Calculated properties

Ru4Zr3Si4 (Immm); DFT (PBE); formation energy: -0.82 eV/atom